Task: estimate the r²SCAN-D4//ωB97X-D3(BJ) result for the gas-phase dissociative electron attachment e⁻ + Si(nPr)(OMe)3 → Si(nPr)(OMe)2⁻ + OCH3 (remark: not checked against measurements).
Answer: 0 K thermochemical threshold energy 3.87 eV

Q: What does optB88-vdW//rev-vdW-DF2 give for the reaction Si3H8(g) → 3 Si(s) + 4 H2(g) (remark: not checked against measurements)?
A: The reaction energy (electronic) is -0.78 eV, the reaction free energy ΔG(T = 200 °C, pi = 1 bar for each gas) is -2.20 eV, the reaction free energy ΔG(T = 300 °C, pi = 1 bar for each gas) is -2.47 eV and the reaction free energy ΔG(T = 400 °C, pi = 1 bar for each gas) is -2.74 eV.

Q: What does r²SCAN+rVV10 give for the NbOI2-type NbOCl2 monolayer (at -2% strain along the halogen-bridged axis with the other axis held, uniform polarization reversal at fixed lattice) (remark: not checked against measurements)?
A: The switching barrier is 22.36 meV per 8-atom cell.

Q: What does hybrid DFT (HSE06) give for Hf5GaSn3 (P6_3/mcm) (r2SCAN structure)?
A: The resistivity–mean free path product for transport along a, constant-λ approximation is 29.5 ×10⁻¹⁶ Ω m², the product of bulk resistivity and electron mean free path for current along c, with constant mean free path is 13.0 ×10⁻¹⁶ Ω m² and the resistivity scaling figure of merit ρλ (constant-λ approximation, from orientation-averaged σ) is 20.7 ×10⁻¹⁶ Ω m².

Task: estimate the ωB97X-D3(BJ) result for gaseous RuI2(CO)4 (name: tetracarbonyldiiodoruthenium).
Answer: vibrational zero-point energy 0.986 eV

Q: What does r²SCAN-D4//ωB97X-D3(BJ) give for the gas-phase DI channel e⁻ + CClI → 2e⁻ + CCl⁺ + I?
A: The 0 K thermochemical threshold energy is 11.12 eV.

Q: What does RPBE//r²SCAN+rVV10 give for the reaction HBr(g) → HBr(surface, split or whole) on initially clean amorphous HfO2 after adsorption of 0.8 HBr/nm² (1.20 nm² cell) (remark: not checked against measurements; one patch of a glass that a learned potential made)?
A: The ΔEr averaged over coverage from 0 to this value is -1.82 eV.

Task: estimate the HSE06 on r²SCAN geometries result for an H atom (neighbours Ga at 1.79 Å (which has 4 O), In at 1.84 Å (5 O); nearest O at 2.47 and 2.49 Å) at an O vacancy holding one H (charge 0; as H on metal; the missing O was bonded to 1 In and 2 Ga; nearest metals In at 1.9 Å, Zn at 2.0 Å, In at 2.4 Å, In at 2.5 Å and Ga at 3.4 Å) in In-Ga-Zn oxide (amorphous, 4:1:1 metal atomic ratio) (remark: a learned potential made the glass; the structure isn't a minimum in HSE06; this form is never the stable one in HSE06).
Answer: atomic s spin population ρs in the PAW sphere 0.002 electrons

Task: estimate the r²SCAN+rVV10 result for polar orthorhombic (Pca21) ZrO2 with N on 3.12% of the anion sites and compensating vacancies on 1.56% of the O sites ((111) film at 0% biaxial strain, Zr32O61N2 cell).
Answer: density ρ 5.980 g/cc and effective polar vibrational mode frequency 307 cm^-1

Q: What does r²SCAN-D4/SMD//B3LYP-D4 with 12 explicit outer waters give for the aqueous half-reaction [MoO2(H2O)4]²⁺ + e⁻ ⇌ [MoO(OH)2(H2O)3]⁺ (remark: the method's mean absolute error on like measurements is 0.30 V)?
A: The standard potential E° vs. SHE is 0.10 V.

Task: estimate the DFT (r2SCAN) result for molybdenum at the Σ7 (0001) twist grain boundary in hexagonal close-packed ruthenium (substituting for Ru 3.2 Å from the boundary plane, one solute atom per 1.33 nm²) (remark: this method missed its lab check).
Answer: solute binding energy relative to a substitutional site in bulk Ru, negative if bound -0.05 eV

Task: estimate the HSE06 (partly with r²SCAN force constants) + T-matrix and Boltzmann transport result for Li on In's site in zinc-blende InP (F-43m) (charge -2, no free-carrier scattering, 1e20 defects/cm³, 300 K, relaxation-time approximation) (remark: the same calculation in r2SCAN missed its lab check on dopants that give free carriers; the defect's scattering is probably a little low; the change in the bonds probably reaches beyond the atoms calculated).
Answer: phonon frequency at 50% thermal conductivity accumulation 1.1 THz and MFP at the 50% point of the phonon thermal conductivity accumulation function 520 nm